DFT results

amorphous Si3N4 with 4.3 NH2 and 4.3 NH per nm², reaction N-H* + Ru(EtCp)2 → N-Ru(EtCp)* + EtCpH (Ru(EtCp)2 = bis(ethylcyclopentadienyl)ruthenium) at a full inhibitor layer of 1,2-ethanedithiol (bound by ethanedithiol + NH2* → C2H5S2* + NH3; 3.4 per nm²), 1.16 nm² cell by optB88-vdW//r²SCAN+rVV10 (remark: not checked against measurements; its edge-sharing tetrahedra may be unusually reactive; one patch of a glass that a learned potential made; the reference layer relaxed to a lower form; the slab has a lower form) -> reaction energy from the separated reactants to the adsorbed products 1.63 eV
amino-functionalized HfO2(001) (monoclinic phase, μ-NH2 coverage 3.8/nm², μ-OH coverage 3.8/nm²), reaction N-H* + Hf(NMe2)4 → N-Hf(NMe2)3* + HNMe2 (Hf(NMe2)4 = tetrakis(dimethylamido)hafnium), simulation cell cross-section 1.06 nm² by HSE06-D3(BJ)//r²SCAN+rVV10 (remark: not checked against measurements; the slab has a lower form) -> reaction energy from the separated reactants to the adsorbed products -1.77 eV, ΔEr for non-interacting reactants going to non-interacting products -1.38 eV, ΔE, separated reactants → separated products, annealed surface -1.53 eV, desorption energy of the gaseous by-product 0.38 eV
amorphous MoO3 with 4.1 OH/nm² (model of the native oxide on Mo), reaction O-[C4H12NSi]* + Hf(NMe2)4 → O-Hf(NMe2)3* + [C4H12NSi]NMe2 (Hf(NMe2)4 = tetrakis(dimethylamido)hafnium) at a full inhibitor layer of bis(dimethylamino)dimethylsilane (bound by SiMe2(NMe2)2 + H* → SiC4H12N* + C2H7N; 2.0 per nm²), simulation cell cross-section 1.46 nm² by HSE06-D3(BJ)//r²SCAN+rVV10 (remark: not checked against measurements; a structure isn't fully relaxed; one patch of a glass that a learned potential made) -> reaction energy from the separated reactants to the adsorbed products -1.43 eV
clean copper (111) surface, reaction Hf(MeCp)2Me2 → C14H19Hf* + H* (by C-H scission; Hf(MeCp)2Me2 = dimethylbis(methylcyclopentadienyl)hafnium) at a full inhibitor layer of butanethiol (bound by BuSH → C4H9S* + ½ H2; 6.1 per nm²), less one molecule per cell,, simulation cell cross-section 1.48 nm² by optB88-vdW//r²SCAN+rVV10 (remark: not checked against measurements; a product has no bond to the surface, and might desorb) -> reaction energy from the separated reactants to the adsorbed products 0.85 eV
clean ruthenium (0001) surface, reaction Ru(tmm)(CO)3 → C7H5O3Ru* + H* (by C-H scission; Ru(tmm)(CO)3 = tricarbonyl(trimethylenemethane)ruthenium) at a full inhibitor layer of acetone (bound by acetone → C3H5O* + ½ H2; 4.4 per nm²), less one molecule per cell,, simulation cell cross-section 1.57 nm² by r²SCAN+rVV10 (remark: not checked against measurements; no path to this product was searched; the inhibitors move aside, over an unknown barrier) -> reaction energy from the separated reactants to the adsorbed products -2.79 eV
clean tungsten (110) surface, reaction HfI4 → HfI3* + I* at a full inhibitor layer of aniline (bound by aniline → C6H6N* + ½ H2; 2.7 per nm²), less one molecule per cell,, simulation cell cross-section 1.48 nm² by r²SCAN+rVV10 (remark: not checked against measurements; other bonds change too) -> reaction energy from the separated reactants to the adsorbed products -3.55 eV
bare cubic TaN(100), distorted, reaction Ru(EtCp)2 → Ru(EtCp)* + EtCp* (Ru(EtCp)2 = bis(ethylcyclopentadienyl)ruthenium), 1.54 nm² cell by rev-vdW-DF2//r²SCAN+rVV10 (remark: not checked against measurements; a structure isn't fully relaxed; its electronic state is in doubt; the ideal slab's distortion is peculiar to this cell) -> reaction energy before product desorption, relative to the separated reactants, with the surface annealed -1.94 eV
bare TiN(100) slab, reaction Si2Cl6 → Si(SiCl3)Cl2* + Cl* at a full inhibitor layer of aniline (bound by aniline → C6H6N* + ½ H2; 4.5 per nm²), simulation cell cross-section 1.78 nm² by optB88-vdW//r²SCAN+rVV10 (remark: not checked against measurements) -> reaction energy from the separated reactants to the adsorbed products 0.78 eV
wurtzite CoO(0001) with 5.7 bridging OH per nm² (a model of cobalt's native oxide), reaction O-[C6H11]* + MoO2Cl2 → O-MoOCl2(O[C6H11])* at a full inhibitor layer of 3-hexyne (bound by hexyne + H* → C6H11*; 2.8 per nm²), less one molecule per cell,, 1.40 nm² cell by HSE06-D3(BJ)//r²SCAN+rVV10 (remark: not checked against measurements; other bonds change too) -> reaction energy from the separated reactants to the adsorbed products -0.98 eV
α-cristobalite SiO2(101) surface with 4.9 NH2 groups per nm², reaction N-H* + RuCp2 → N-Ru(C5H5)* + CpH (RuCp2 = bis(cyclopentadienyl)ruthenium), simulation cell cross-section 1.63 nm² by optB88-vdW//r²SCAN+rVV10 (remark: not checked against measurements; the slab has a lower form; the surface is metastable, as it has a lower form) -> reaction energy from the separated reactants to the adsorbed products 0.78 eV, ΔEr for non-interacting reactants going to non-interacting products 1.99 eV, desorption energy of the gaseous by-product 1.22 eV
Cu2O(100) with 5.6 bridging OH per nm² (a model of copper's native oxide), carrying the product of O-H* + Mo(NtBu)2(NMe2)2 → O-Mo(NtBu)2(NMe2)* + HNMe2, reaction Mo(NtBu)2(NMe2)* + H2 → MoH(NtBu)2* + HNMe2, simulation cell cross-section 1.43 nm² by optB88-vdW//r²SCAN+rVV10 (remark: not checked against measurements) -> reaction energy from the separated reactants to the adsorbed products 0.03 eV, ΔEr for non-interacting reactants going to non-interacting products 1.00 eV, desorption energy of the gaseous by-product 0.97 eV
OH/H-terminated Si(100)-(2×1) (one of each per dimer, all OH on the same side of the dimer row), reaction Si-H* + Hf(NEtMe)4 → Si-Hf(NEtMe)3* + HNEtMe (Hf(NEtMe)4 = tetrakis(ethylmethylamido)hafnium), simulation cell cross-section 1.18 nm² by HSE06-D3(BJ)//r²SCAN+rVV10 (remark: not checked against measurements) -> reaction energy from the separated reactants to the adsorbed products -0.80 eV, ΔEr for non-interacting reactants going to non-interacting products -0.42 eV, desorption energy of the gaseous by-product 0.37 eV
a-InGaZnO4 (6.9 OH/nm²), reaction O-H* + MoF6 → O-MoF5* + HF (with that O pulled off the surface in the product's settled form), simulation cell cross-section 1.16 nm² by r²SCAN+rVV10 (remark: not checked against measurements; one patch of a glass that a learned potential made; other bonds change too; the slab has a lower form) -> reaction energy from the separated reactants to the adsorbed products -1.56 eV, ΔEr for non-interacting reactants going to non-interacting products -0.54 eV, desorption energy of the gaseous by-product 1.02 eV
uncovered WC(0001) terminated by W, reaction RuCp2 → C10H9Ru* + H* (by C-H scission; RuCp2 = bis(cyclopentadienyl)ruthenium), simulation cell cross-section 0.88 nm² by r²SCAN+rVV10 (remark: not checked against measurements) -> reaction energy before product desorption, relative to the separated reactants, with the surface annealed -3.44 eV
clean cobalt (0001) surface, reaction Ru(tmm)(CO)3 → C7H5O3Ru* + H* (by C-H scission; Ru(tmm)(CO)3 = tricarbonyl(trimethylenemethane)ruthenium) at a full inhibitor layer of trimethoxy(propyl)silane (bound by Si(nPr)(OMe)3 → SiC6H15O3* + ½ H2; 1.4 per nm²), simulation cell cross-section 1.47 nm² by r²SCAN+rVV10 (remark: not checked against measurements; the inhibitors move aside, over an unknown barrier) -> reaction energy from the separated reactants to the adsorbed products -2.21 eV
model Ru native oxide: disordered RuO2 overlayer on Ru(0001), 3.8 OH per nm², reaction O-H* + Ru(acac)3 → O-Ru(acac)2* + Hacac (Ru(acac)3 = tris(acetylacetonato)ruthenium), simulation cell cross-section 1.57 nm² by RPBE//r²SCAN+rVV10 (remark: not checked against measurements; its electronic state is in doubt; one patch of a glass that a learned potential made) -> reaction energy from the separated reactants to the adsorbed products 1.41 eV, ΔEr for non-interacting reactants going to non-interacting products 1.16 eV, ΔE, separated reactants → separated products, annealed surface 0.25 eV, desorption energy of the gaseous by-product -0.26 eV